Simulation summary

one added water molecule, intact or split into two hydroxyls, in amorphous Ga-Zn oxide (Ga:Zn = 2:1), Fermi level at the conduction band minimum, against water vapour by HISS (remark: a learned potential made the glass; not checked against measurements, and a related check on crystals missed; without dispersion) → site-to-site scatter (1σ) of the formation energy next to voids, q = 0, two hydroxyls 0.36 eV, site-to-site standard deviation of the formation energy at void-adjacent sites for the undissociated molecule, q = 0 0.19 eV
molecule of O2 occupying an interstice in an amorphous oxide of In and Zn in the atomic ratio 1:2, Fermi level at the conduction band minimum, against O2 gas by HSE06 hybrid DFT (remark: a learned potential made the glass; not checked against measurements, and a related check on crystals missed; without dispersion) → standard deviation σ of ΔEf(q = 0) over sites adjoining voids 0.52 eV
one added water molecule, intact or split into two hydroxyls, in amorphous Ga-Zn oxide (Ga:Zn = 1:1), Fermi level at the conduction band minimum, against water vapour by HISS (remark: a learned potential made the glass; not checked against measurements, and a related check on crystals missed; without dispersion) → site-to-site scatter (1σ) of the formation energy next to voids, q = 0, two hydroxyls 0.50 eV, site-to-site standard deviation of the formation energy at void-adjacent sites for the undissociated molecule, q = 0 0.20 eV